Calculated properties

Crystal	Symmetry	Method	Ba–neighbour distance averaged over the 6 closest atoms [Å]
Ba3CdGe4Si	Cm, no. 8	DFT (PBEsol)	3.390